First-principles data

r2SCAN meta-GGA predicts that HoCoSi [Pnma] has a largest sphere-integrated spin magnetic moment (4f moments omitted) of 0.99 Bohr magnetons, a mean spin splitting ⟨ΔEs⟩ of the filled bands (topmost 1 eV) of 0.046 eV, a splitting between spin-up and spin-down bands averaged over the bottom 1 eV of empty states of 0.068 eV, a largest transport spin polarization of 16 % and a ΔE (lowest non-altermagnetic order minus lowest altermagnetic order) of 18 meV per magnetic atom.